Simulation summary

| Formula | Case | Functional | Maximum restoring force on the H atom [eV/Å] | Height of the H atom above its initial position when the force peaks [Å] | Angle between the flight direction and the surface normal as the H comes clear [°] | E_∥ of H as it clears the surface [eV] | Kinetic energy of the substrate when H clears the surface [eV] | Displacement of the most displaced slab atom as the hydrogen atom clears the surface [Å] |
|---|---|---|---|---|---|---|---|---|
| hydroxylated α-Al2O3 (0001) slab with 15.3 bridging OH per square nanometre | recoil ejection of H from the surface, kick along the outward normal to the H atom, which has 1 H-O bond to the surface and is outermost, 1.37 nm² cell at 0 K, one trajectory after a recoil of 5.321 eV | r2SCAN molecular dynamics | 6.13 | 0.35 | 24 | 0.04 | 0.07 | 0.19 |
| dimerized Si(100) (2×1) with a single H chemisorbed on every dimer atom | recoil ejection of H from the surface, kick 50° from the outward normal at a random open azimuth to the H atom, which has 1 H-Si bond to the surface and is outermost, 1.18 nm² cell at 0 K, one trajectory after a recoil of 4.711 eV | r2SCAN molecular dynamics | 2.57 | 0.39 | 76 | 1.07 | 0.03 | 0.09 |
| diamond(100)-(2×1), with one H on each dimer atom | recoil ejection of H from the surface, kick along the outward normal to the H atom, which has 1 H-C bond to the surface and is outermost, 1.01 nm² cell at 0 K, one trajectory after a recoil of 4.908 eV | r2SCAN molecular dynamics | 4.23 | 0.44 | 16 | 0.02 | 0.13 | 0.08 |